crystal; symmetry; system; functional; remark; formation energy per atom [eV atom⁻¹]
RuCo3Ag intermetallic; R3m, #160; -; PBEsol; -; 0.28
Sn6CSe2; C2/m, #12; -; PET-OMat-S (machine-learned potential); -; 0.20
KBiSn2O6; R3; -; MACE-MPA-0 (machine-learned potential); -; -1.68
lanthanum nickel oxide (La4NiO8); Cmmm, #65; -; r2SCAN+rVV10; -; -3.11
VRuCoGa intermetallic; P4mm, #99; -; mBEEF; -; -0.45
titanium aluminum nitride (Ti3AlN2); P63/mmc, #194; -; MS0; doubtful: it includes the strain energy of another functional's geometry; -1.43
potassium rubidium silver oxide (KRb2Ag3O6); C2/m, #12; C2/m ordering, 67% unlike pairs; r²SCAN; -; -0.79
TiZr8 intermetallic; P6/mmm, #191; -; MACE-MPA-0 (machine-learned potential); -; 0.05